Calculated properties

crystal, case, functional, remark, activation barrier relative to the adsorbed state [eV]
a-Al₂O₃ (7.2 OH/nm²), "reaction HfCl4 → HfCl3* + Cl*, 1.11 nm² supercell", HSE06-D3(BJ)//r2SCAN+rVV10, r2SCAN+rVV10 missed its lab check on barriers; includes a surface proton's move; one patch of a glass that a learned potential made; other bonds change too; the slab has a lower form, 0.20